Rh3Si2 in P-3m1, (0001) surface, 5.0 Å film / PET-OMat-S (machine-learned potential) / E_surf: 1.66 J/m^2
Ga2TeSe in P3m1, trigonal / PET-OMat-S+D3(BJ) (machine-learned potential) / polycrystalline shear modulus in the Voigt-Reuss-Hill approximation: 17.36 GPa / Hill-averaged Young's modulus: 43.33 GPa / elastic stiffness constant C11: 78.03 GPa / elastic stiffness constant C12: 22.62 GPa / elastic stiffness constant C13: 11.48 GPa / elastic stiffness constant C33: 34.70 GPa